We ran r²SCAN+rVV10 on K3Ag3Ta2Se8 [C2/c] and found that its formation enthalpy is -0.90 eV atom⁻¹.
We ran r2SCAN on TiTaSi [Fddd] and found that its formation enthalpy is -0.68 eV atom⁻¹.